Computed values

## monoclinic PdAuSn6Bi2 (space group #3), (001) face, thickness t = 5.9 Å
PET-MAD-S 1.6 (machine-learned potential) results
surface energy: 0.3 J/m2

## rhombohedral WSiC2 (space group #160), (11-20) face, thickness t = 6.2 Å
DFT (PBEsol) results
surface energy: 2.2 J/m2

## tetragonal Zr2PtZn (space group #99), (110) face, thickness t = 7.1 Å
DFT (PBE) results
remark: doubtful: it includes the strain energy of another functional's geometry
surface energy: 1.4 J/m2

## orthorhombic Ga2BAsSb2 (space group #44), (100) face, thickness t = 5.9 Å
SevenNet-0 (machine-learned potential) results
surface energy: 0.3 J/m2